{"formula": "hexagonal AlN (P63mc) in which O substitutes for 1.39% of the N (dopant concentration 6.7×10²⁰ cm⁻³)", "case": "neutral dopants on a regular lattice, r2SCAN cell of the dopant-free crystal, SOC off", "xc": "r2SCAN meta-GGA", "remark": "the same calculation in HSE06 missed its lab check", "calculated band gap change of the undoped host at the same electron concentration in a jellium background [eV]": -0.011}